DFT results

[optB88-vdW on rev-vdW-DF2 geometries] rutile SnO2, clean (110) surface, ordered monolayer of the thiol C11H25NS (R-SH → RS* + H*, R = 11-aminoundecyl, H* on a surface anion), molecules packed at 3.11 per nm², 2 to a cell (remark: this kind of calculation missed its lab check; sensitive to the slab's thickness; such changes were mostly too negative): change in work function on coating (the step in the vacuum level, with no band bending) = -1.22 eV
[r2SCAN+rVV10] Ag_5 cluster on Mo(110) with a 1/2 ML (2×1) O overlayer in threefold hollows, most stable flat-lying geometry (remark: the flat form isn't level): shortest Ag-Ag distance within the cluster = 2.74 Å, shortest distance to a surface O atom = 2.42 Å, net Bader charge on the cluster = 0.01 e, net Hirshfeld spin moment on the cluster = 0.0 μB, adhesion energy against the free cluster frozen in this shape (positive if bound) = 6.63 eV
[r²SCAN] amorphous indium gallium oxide with an atomic In:Ga ratio of 2:1, In atom (with a share of the trapped electrons; neighbours O at 2.17, 2.23, 2.23 and 2.28 Å; nearest metal In at 3.07 Å; 5.59 Å from the defect) at interstitial H (charge -1; as a hydroxyl; nearest metals In at 2.6 Å, In at 2.6 Å, Ga at 2.8 Å, Ga at 2.9 Å and In at 2.9 Å) (remark: such values missed their lab check, which had only other elements; a learned potential made the glass; it may ionize in a larger cell; metals trap two of the electrons, and in HSE06 such forms are almost never as stable as charge +1; includes a lasting rearrangement of the glass): quadrupole coupling C_Q of ¹¹⁵In = 59 MHz, field-gradient asymmetry η = 0.28
[HISS] missing indium atom near the interface of In0.5Ga0.5As coherently grown on InP(001), 5.1 Å inside the In0.5Ga0.5As layer from interface no. 1, 4-fold As coordination (remark: one site in one model; the same calculation in HSE06 missed its lab check): transition level above valence band of In0.5Ga0.5As (-2/-3) = 0.80 eV
[r2SCAN on r2SCAN+rVV10 geometries] zinc-blende ZnS(110) with one H2S per outermost Zn, two thirds intact and one third as SH + H, reacted atomic O (turned into OH (with H from the slab, on S)), adsorbed at a surface density of 0.82 × 10¹⁴ per cm² (remark: the surface is metastable, as it has a lower form; other products may be lower): shift of the vacuum level by the adsorbate (relative to the adsorbate-free surface) = -0.09 eV
[r2SCAN ΔSCF on HSE06 geometries] Si(001) with an overlayer of SiO2, Si atom (bonded to 1 P at 2.29 Å and 3 Si at 2.33 to 2.36 Å; bonded to the added P; 2.5 Å into the Si from the interface) at a Si dangling bond (backed by two Si and one O) with P in place of the Si (charge 0; 1.1 Å into the Si from the interface) in a stack (remark: atoms' shifts narrowly missed their lab check; one small model of the interface; the frozen core made Si's shifts 12% too large in test molecules): core-level Si 2p binding-energy shift (relative to the same atom without the defect) = 0.27 eV
[r²SCAN] amorphous SnO2 with one added Ir atom, EF = (E_VBM + E_CBM)/2 (remark: not checked against measurements; a learned potential made the glass; no lower charge was tried; the cell was lower at charge 0, +1, +2 and +3, which isn't counted; charge or spin leaves the guest in some cells): most stable charge state = -1 e
[HSE06 on r2SCAN geometries] amorphous In-Ga-Zn oxide (In:Ga:Zn = 1:1:2), Zn atom (with a share of the trapped electrons; neighbours O at 1.95, 2.00 and 2.13 Å; nearest metal Zn at 2.49 Å; 1.78 Å from the defect) at an O vacancy (charge 0; the missing O was bonded to 1 In, 1 Ga and 2 Zn; nearest metals Zn at 1.8 Å, In at 1.9 Å, Zn at 1.9 Å, Ga at 2.5 Å and Zn at 3.4 Å) (remark: such values missed their lab check; a learned potential made the glass): quadrupole coupling C_Q of ⁶⁷Zn = 19.6 MHz, field-gradient asymmetry η = 0.23
[LAK on r2SCAN geometries] amorphous gallium zinc oxide with an atomic Ga:Zn ratio of 1:1, Zn atom (bonded to 4 O; 3.53 Å from the defect) at an O vacancy holding one H (charge -1; as H on metal; the missing O was bonded to 2 Ga and 1 Zn; nearest metals Zn at 1.7 Å, Ga at 1.9 Å, Zn at 2.5 Å, Zn at 3.0 Å and Ga at 3.1 Å) (remark: such values missed their lab check; a learned potential made the glass; metals trap two of the electrons; includes a lasting rearrangement of the glass): quadrupole coupling C_Q of ⁶⁷Zn = 17.6 MHz
[r²SCAN] Pca2₁ ZrO2 with 3.12% Sc on cation sites and 1.56% Cl on anion sites, fully relaxed at zero stress, one Zr31ScO63Cl special quasirandom structure, uniform switching path that exchanges the polar and spacer layers (remark: the same calculation in r2SCAN+rVV10 missed its lab check; another path to the same state is lower; real films switch at far lower fields): intrinsic coercive field from the path's steepest slope (forward) = 11.1 MV/cm, intrinsic coercive field from the path's steepest slope (backward) = 8.2 MV/cm
[HSE] vacancy on an O site near the interface of SiO2 with polar-face 4H-SiC (structure model 3), interface 2, 4H-SiC (000-1) (C face)/amorphous SiO2, d = 4.4 Å into the SiO2, site bonded to 2 Si atoms (remark: one site in one model): net spin moment (charge state 0) = 0.00 μB, shortest distance across the vacancy, Si-Si (charge state 0) = 2.35 Å
[PBEsol ΔSCF on r2SCAN+rVV10 geometries] Si(100)-(2×1), with one OH and one H on each dimer, and every OH on the same side of the row, O atom (bonded to C and Ti; one of 4 alike) of intact adsorbed Ti(OMe)4, coverage 0.85 per nm² (remark: its lab check passed, but had no case like this; the surface is metastable, as it has a lower form; at best metastable, as a reacted form is lower): core-level O 1s binding energy (from the vacuum level of the adsorbate-free surface, calibrated to one measured line) = 535.75 eV